Simulation summary

a polar o-phase (Pca21) Hf0.5Zr0.5O2 (011) film with 8 layers of metal ions and vacuum on both sides ([001] polar axis, layer-by-layer Hf/Zr ordering, peroxide-type O adsorption on both faces (3 added O per face per 37 Å²)) was studied in one-shot HSE06 on r²SCAN+rVV10 orbitals and geometries (remark: this method missed its lab check; the k-mesh can miss a band edge), where its IP (bulk VBM, P⁺ surface) equals 8.53 eV and its ionisation energy I from bulk E_v at the surface with negative bound charge equals 9.70 eV.
Within r²SCAN+rVV10, a free-standing ZrO2 slab (parent phase: antipolar orthorhombic Pbca, orientation: (211), cation layers: 5) (Miller indices refer to a 10.1 × 5.3 × 5.1 Å cell, 4 O per 91 Å² cell on each surface replaced by 2 F each) (remark: the same calculation in HSE06 missed its lab check; the k-mesh can miss a band edge) is found to have a mean bulk-based ionization potential (IP) of the top and bottom surfaces of 8.28 eV.
Within one-shot HSE06 on r²SCAN+rVV10 orbitals and geometries, a free-standing HfO2 slab (parent phase: tetragonal P42/nmc, orientation: (101), cation layers: 6) (a × b × c = 3.6 × 3.6 × 5.2 Å for indexing, 2 H2O on each face, 2 Y_Hf and 1 V_O in a 45 Å² surface cell, dopants in the central cation layers) (remark: not checked against measurements; the doped film is only metastable; sensitive to the arrangement of H; the k-mesh can miss a band edge) is found to have a surface ionization energy, face with the higher undoped-film vacuum level of 7.72 eV, an IP (face with the lower vacuum level prior to doping) of 6.75 eV, an electron affinity at the face with the higher vacuum level before doping of 2.58 eV, an electron affinity at the face with the lower pre-doping vacuum level of 1.61 eV and a calculated bandgap energy (counting any surface states) of 5.1 eV.
Within r²SCAN+rVV10, a cubic ZnO (100) slab model (rock salt, Fm-3m, 8 cation layers, no substrate) (2×2 surface unit cell, area 36 Å², H2O adsorbed on both sides, 4 on each) (remark: the same calculation in HSE06 missed its lab check; sensitive to the arrangement of H; the k-mesh can miss a band edge) is found to have a mean bulk-based ionization potential (IP) of the top and bottom surfaces of 5.83 eV.